Simulation summary

[HSE06] wurtzite aluminum nitride, Be-vacancy pair (Be_Al–Va_Al), charge -1, spin 3/2, about Cs symmetry, nucleus: Al with 4 N at 1.87 to 1.91 Å, 3.67 Å from the atom with the most spin, mean of 2 alike (remark: a state with opposed spins is lower; the ground state is unsure; the isotropic part lacks core polarization): smallest-magnitude principal value of the ²⁷Al hyperfine tensor = -8.10 MHz, intermediate-magnitude principal value of the ²⁷Al hyperfine tensor = -9.05 MHz, largest-magnitude principal value of the ²⁷Al hyperfine tensor = -9.23 MHz
[HSE06] alpha-alumina, Ga-H pair (Ga_Al–H_i), charge 0, spin 1/2, about C3 symmetry, nucleus: Al with 6 O at 1.85 to 1.98 Å, 3.67 Å from the atom with the most spin, mean of 3 alike, the lower in isotropic coupling's size of 2 such (remark: this charge is never the stable one; the isotropic part lacks core polarization): smallest-magnitude principal value of the ²⁷Al hyperfine tensor = 1.36 MHz, intermediate-magnitude principal value of the ²⁷Al hyperfine tensor = 1.59 MHz, largest-magnitude principal value of the ²⁷Al hyperfine tensor = 3.18 MHz